Simulation summary

Q: What does vdW-DF3-opt1 give for the (101) surface of La5Ag4Sn in P4/mmm (14.6 Å film) (remark: doubtful: it includes the strain energy of another functional's geometry)?
A: The γ_surf is 1.09 J m⁻².

Task: estimate the DFT-HSE06 result for a (100) slab of Pt4Ni3Sn in #139 (3.9 Å film) (remark: doubtful: it includes the strain energy of another functional's geometry).
Answer: γ_surf 1.71 J m⁻²

Q: What does DFT-HSE06 give for a (100) slab of CrFe2Pd8 in #12 (13.2 Å film) (remark: not the ground state; doubtful: it includes the strain energy of another functional's geometry)?
A: The γ_surf is 1.62 J m⁻².

Q: What does DFT-r2SCAN give for a (001) slab of MgCo4Sn6 in #121 (14.0 Å film)?
A: The γ_surf is 1.12 J m⁻².

Task: estimate the MACE-MPA-0 (machine-learned potential) result for the (001) surface of TiNiAl2 in Cmcm (12.5 Å film).
Answer: γ_surf 1.91 J m⁻²

Task: estimate the BEEF-vdW result for a (100) slab of CaAuInGa in #12 (15.6 Å film) (remark: doubtful: it includes the strain energy of another functional's geometry).
Answer: γ_surf 0.68 J m⁻²

Q: What does r2SCAN+SOC give for a (110) slab of La3IrPt in #12 (8.2 Å film) (remark: doubtful: it includes the strain energy of another functional's geometry)?
A: The γ_surf is 1.00 J m⁻².

Q: What does rev-vdW-DF2 give for a (001) slab of ordered Mg0.8Zn0.2In in #2 (13.5 Å film) (remark: doubtful: it includes the strain energy of another functional's geometry)?
A: The γ_surf is 0.63 J m⁻².

Task: estimate the vdW-DF-C09 result for a (100) slab of LaNi2GeN in #63 (7.3 Å film) (remark: doubtful: it includes the strain energy of another functional's geometry).
Answer: γ_surf 2.00 J m⁻²

Task: estimate the DFT-PBEsol result for a (110) slab of ZrTiPd in #123 (9.0 Å film).
Answer: γ_surf 1.95 J m⁻²

Q: What does DFT-PBEsol give for a (110) slab of ZrPbO4 in #88 (3.7 Å film)?
A: The γ_surf is 0.90 J m⁻².

Q: What does r2SCAN+D3(BJ)-ATM+SOC give for a (100) slab of SnHg3Se4 in #121 (9.4 Å film) (remark: doubtful: it includes the strain energy of another functional's geometry)?
A: The γ_surf is 0.37 J m⁻².